{"formula": "Pb5SrTe6", "sg": "C2/m", "xc": "HSE06", "average volume per atom [Å^3/atom]": 35}
{"formula": "inverse Heusler Mn2RuSn", "sg": "F-43m", "xc": "PET-OMat-S (machine-learned potential)", "average volume per atom [Å^3/atom]": 15}
{"formula": "AlPSeZn", "sg": "R3m", "case": "+0.8% equibiaxial strain in (0001)", "xc": "PET-OMAD-S (machine-learned potential)", "average volume per atom [Å^3/atom]": 22}
{"formula": "Cl2GaI", "sg": "C2/m", "xc": "HSE06+D3", "average volume per atom [Å^3/atom]": 37}